Task: estimate the GGA-PBEsol result for Al3Ga2RuSc3 (P-62m, #189).
Answer: volume 17.3 Å³/atom

Q: What does GGA-PBEsol give for a (010) slab of Cs2SiH2F4 (C2/m, #12) (d_slab = 11.8 Å)?
A: The ionization energy is 5.60 eV.

Q: What does r²SCAN give for a (010) slab of Al2Cs2P2S (C2/m, #12) (d_slab = 9.9 Å)?
A: The ionization energy is 3.77 eV.

Q: What does PET-OMat-S (machine-learned potential) give for PdTl2ClBr3 (Amm2, #38)?
A: The formation energy is -0.85 eV/atom.

Q: What does r²SCAN give for Bi_Sb in InTi6Sb2 (P-62m, #189) (dopant: Bi, 25%)?
A: The lattice constant a is 7.288 Å, the lattice constant c is 3.759 Å, the mean distance from the doped site to its 9 nearest neighbours is 2.889 Å and the change in volume per atom is 1.077 %.

Task: estimate the mBEEF result for V_Lu⁰ (site 1 of 2) in AlScLu2O6 (R3, #146) (calculated in a cell of 40 atoms).
Answer: net spin moment of the cell 3.001 μB and largest spin moment on one atom 0.347 μB

Q: What does HSE06+D3(BJ) give for Si_i⁰ in zinc silicon nitride (ZnSiN2) (R3m, #160) (28-atom supercell, referenced to the pure elements) (remark: doubtful: it includes the strain energy of another functional's geometry)?
A: The formation energy is 3.07 eV.

Q: What does N12 give for Sn2Ge5C (Pm)?
A: The volume is 22.4 Å³/atom.

Q: What does r²SCAN give for Si_Al in SnAlAgSe4 (Imma, #74) (1 out of 4)?
A: The lattice constant a is 7.659 Å, the lattice constant b is 7.954 Å, the lattice constant c is 11.08 Å, the mean distance from the doped site to its 6 nearest neighbours is 2.531 Å and the change in volume per atom is -0.051 %.

Q: What does r²SCAN give for a (110) slab of HfTiCN (P4/mmm, #123) (d_slab = 11.0 Å)?
A: The work function is 2.94 eV.

Q: What does SCAN give for a (11-20) slab of Zn4MgS3Te2 (R3m, #160) (d_slab = 8.0 Å)?
A: The ionization energy is 5.86 eV.

Task: estimate the HISS result for In5TiSc4 (P4/mmm, #123).
Answer: net magnetic moment 0.35 μB/atom

Task: estimate the v2-sregTM result for Mg substituting for Ni in δ-Al3Ni2 (P-3m1) (1 in 12).
Answer: density of states within about 0.4 eV of the Fermi level 0.268 states/eV per atom

Task: estimate the BEEF-vdW result for Pb_In (site 2 of 2) in In3AuPd12 (P4/mmm, #123) (1 out of 6).
Answer: substitution energy 0.67 eV

Q: What does MACE-MPA-0 (machine-learned potential) give for Sn5GeSi2C4 (P1, #1)?
A: The shear modulus (Hill average) is 14.78 GPa, the Young's modulus (Hill average) is 41.12 GPa, the highest zone-centre vibration of the computed cell is 851.3 cm⁻¹, the energy of mixing from Ge3SiC2 and Sn3SiC2 in the Cm structure is 7.848 meV/atom, the Poisson's ratio (Hill average) is 0.391 and the longitudinal speed of sound in a polycrystal is 3.843 km/s.

Task: estimate the r2SCAN+D3(BJ)-ATM result for MgBi2O6 (P42/mnm).
Answer: calculated gap between filled and empty levels 0.142 eV

Task: estimate the GGA-PBEsol result for N_S (site 1 of 2) in Pb5S3Se2 (C2/m, #12) (1 out of 9).
Answer: calculated gap between filled and empty levels 0.000 eV

Task: estimate the optB86b-vdW result for Sb_Sc⁰ in HfScSb (P4/nmm, #129) (24-atom supercell, referenced to the pure elements) (remark: doubtful: it includes the strain energy of another functional's geometry).
Answer: formation energy 2.54 eV

Task: estimate the r2SCAN+rVV10 result for Mo_In (6-fold site) in In3Se4 (R-3m, #166) (1 out of 12).
Answer: density of states within about 0.4 eV of the Fermi level 0.258 states/eV per atom, spin polarisation near the Fermi level -0.62 % and largest spin moment on one atom 2.312 μB

Task: estimate the PET-OMAD-S+D3(BJ) (machine-learned potential) result for LuH2Br (R-3m).
Answer: volume 13.4 Å³/atom

Task: estimate the r²SCAN result for Tl substituting for Hg in Mg3HgSe4 (P-43m) (1 in 4).
Answer: lattice constant a 6.033 Å, mean distance from the doped site to its 4 nearest neighbours 2.852 Å and change in volume per atom 1.493 %

Q: What does HISS give for CaLiAs (Pnma, #62)?
A: The calculated smallest direct gap is 2.166 eV.

Q: What does SCAN+rVV10 give for Pd6AgAl2 (Fmmm)?
A: The formation energy is -0.60 eV/atom.

Task: estimate the HSE12s result for W5NbTa2 (I4/mmm, #139).
Answer: calculated band gap 0.00 eV

Q: What does r²SCAN give for a (100) slab of Nb2TaGe2 (P4/mbm, #127) (d_slab = 10.2 Å)?
A: The surface energy is 2.19 J/m2.

Q: What does r²SCAN give for Co_Pd (6-fold site) in Zn4Pd13La6 (Im-3m, #229) (1 out of 26)?
A: The substitution energy is 1.85 eV.

Q: What does HSE give for the (10-10) surface of K2UF6 (P-62m) (22.7 Å film)?
A: The largest spin moment on one atom is 1.966 μB.

Task: estimate the r²SCAN result for In3Sr7O2 (P2/m, #10).
Answer: density of states within about 0.4 eV of the Fermi level 0.419 states/eV per atom

Q: What does GGA-PBEsol give for W_Mg (3-fold site) in magnesium boron nitride (Mg3BN3) (P63/mmc, #194) (1 out of 24)?
A: The substitution energy is 4.11 eV.

Task: estimate the SevenNet-l3i5 (machine-learned potential) result for CoCr8 (I4/mmm, #139).
Answer: bulk modulus 213 GPa

Q: What does SOGGA give for Ca substituting for Ba (site 2 of 2) in 9R-BaRuO3 (R-3m) (1 in 6) (remark: doubtful: it includes the strain energy of another functional's geometry)?
A: The substitution energy is 0.85 eV.

Q: What does r²SCAN give for Sn3ZrS4Se4 (C2/m, #12)?
A: The formation energy is -0.71 eV/atom.